Computed values

Formula & Symmetry & Case & Method & Remark & Result \\
\hline
La2PtGa3 & Imm2 & - & HSE & - & mean density of states in a window of roughly ±0.2 eV centred on E$_{F}$ 0.554 states/eV per atom \\
LaScP$_{2}$ & P4/mmm & - & mBEEF & - & mean density of states in a window of roughly ±0.2 eV centred on E$_{F}$ 0.051 states/eV per atom \\
PdNiSi4 & R-3m & - & TPSS & - & mean density of states in a window of roughly ±0.2 eV centred on E$_{F}$ 0.342 states/eV per atom \\
TaNiCuAl & F-43m & - & mBEEF & - & mean density of states in a window of roughly ±0.2 eV centred on E$_{F}$ 0.436 states/eV per atom; average Fermi velocity 4.772 10⁵ m/s \\
Sc$_{3}$RhIn$_{2}$ & P4/mmm & - & HISS & - & mean density of states in a window of roughly ±0.2 eV centred on E$_{F}$ 0.416 states/eV per atom \\
GaY$_{2}$Ag & Fm-3m & on the lattice of MgY2Ag & HSE & - & mean density of states in a window of roughly ±0.2 eV centred on E$_{F}$ 0.447 states/eV per atom; average Fermi velocity 5.041 10⁵ m/s \\
NbTaV & Imma & +4.5% shear strain between [100] and [001] & r2SCAN-L & - & mean density of states in a window of roughly ±0.2 eV centred on E$_{F}$ 1.332 states/eV per atom; strain energy per atom 5.097 meV/atom; shear stress τ 2.164 GPa \\
Ti$_{2}$Mo$_{2}$C$_{3}$N & Cmmm & - & GGA-PBEsol & - & mean density of states in a window of roughly ±0.2 eV centred on E$_{F}$ 0.355 states/eV per atom; Voigt–Reuss–Hill shear modulus 189.8 GPa; Hill-averaged Young's modulus 470.9 GPa; Poisson's ratio (Voigt–Reuss–Hill average) 0.240; aggregate compressional wave velocity V$_{P}$ 8.878 km/s; transverse acoustic velocity v$_{T}$ in polycrystalline form 5.190 km/s \\
Zr$_{3}$Au & P4/mmm & - & MS2 & - & mean density of states in a window of roughly ±0.2 eV centred on E$_{F}$ 0.744 states/eV per atom; average Fermi velocity 2.943 10⁵ m/s \\
HfIrRhSn & I-4m2 & - & LDA & - & mean density of states in a window of roughly ±0.2 eV centred on E$_{F}$ 0.454 states/eV per atom; average Fermi velocity 2.439 10⁵ m/s \\
Sc3Sb2Se & Immm & -1.2% uniaxial strain along [100] & WC & - & mean density of states in a window of roughly ±0.2 eV centred on E$_{F}$ 0.388 states/eV per atom \\
BaSbAs & Amm2 & at 3 GPa & rMS-RPBEl & doubtful & mean density of states in a window of roughly ±0.2 eV centred on E$_{F}$ 0.277 states/eV per atom \\
Hf$_{3}$Zn$_{2}$Ga & P-3m1 & - & AM05 & - & mean density of states in a window of roughly ±0.2 eV centred on E$_{F}$ 0.655 states/eV per atom \\
ordered CdSe$_{0.25}$Te$_{0.75}$ & R-3m & - & GGA-PBEsol & - & mean density of states in a window of roughly ±0.2 eV centred on E$_{F}$ 0.432 states/eV per atom \\
B2 VRu & Pm-3m & -3% biaxial strain in the (111) plane & r²SCAN & - & mean density of states in a window of roughly ±0.2 eV centred on E$_{F}$ 1.469 states/eV per atom; average Fermi velocity 3.294 10⁵ m/s; strain energy per atom 32.37 meV/atom; mean in-plane normal stress in the tension-positive convention -13.56 GPa \\
Ti$_{2}$CSi MAX phase & - & +0.5% biaxial strain in the (0001) plane & HSE & doubtful & mean density of states in a window of roughly ±0.2 eV centred on E$_{F}$ 0.281 states/eV per atom \\